Computed values

low quartz SiO2(0001) with 9.7 F per square nanometre, etch step (*O)2SiF2 + F(g) → (*O)SiF3 + *O• (F• breaking the Si-O back bond, from the Si side), 1.44 nm² cell by HSE06-D3(BJ)//r2SCAN+rVV10 with a CCSD(T) cluster correction (remark: not checked against measurements) -> E_ads of the reactant prior to reaction (more negative = stronger binding) -0.04 eV, energy change from the separated reactants to the product -0.37 eV